compound & space group & theory & result \\
\hline
Pb7Ni8SiI8O48 & P1 & HSE06 hybrid DFT & calculated electronic band gap 1.98 eV \\
Ba$_3$CoN$_3$(0001) slab & P6$_3$/m, No. 176 & r2SCAN meta-GGA & E$_{vac}$ − E$_{VBM}$ 2.41 eV \\
Mg$_8$CoAl$_{15}$O$_{32}$ & R$\bar{3}$m, No. 166 & r2SCAN meta-GGA & rigidity modulus 106 GPa; Young modulus 270 GPa \\
Gd2Si4CN6 & P21/c & r2SCAN meta-GGA & V/N 11.8 A^3/atom \\